DFT results

| Crystal | Case | Method | Remark | Result |
|---|---|---|---|---|
| P42/nmc-phase HfO2 whose cation sites are 6.25% Ba and whose O sites are 3.12% vacant, the vacancies compensating the dopant | ε_xx = ε_yy = 0% referred to the polar phase's (111) plane, this phase's own lowest-energy orientation, one SQS realization, Hf30Ba2O62 | r²SCAN+rVV10 | this method missed its lab check; the tetragonal cell is distorted, and is tetragonal only on average | mean strain-clamped static permittivity, electronic plus ionic 28.1; static ε^S_33 in the film frame, fourfold axis at ~55° to the film normal 28.4; smallest principal component of the clamped static dielectric tensor 22.6; intermediate principal static dielectric constant (strain-clamped) 28.8; greatest principal value of the static relative permittivity tensor at zero strain change 33.0 |
| (Nd, Al) co-substituted perovskite SrTiO3 (3 Nd on Sr sites and 3 Al on Ti sites per 8 formula units) | monodomain at 0 K and constant strain, one unstressed quasi-random configuration, SG P1, pseudocubic lattice parameters a ≤ b ≤ c | DFT-PBEsol | the same calculation in r2SCAN+rVV10 missed its lab check; the cell is polar, so this may be a frozen ferroelectric's response; omits the quantum motion that keeps real SrTiO3 non-polar | average static dielectric constant 106; ε_a(0) 120; static dielectric constant along b 150; total (ionic + electronic) dielectric constant in the c direction 48.0 |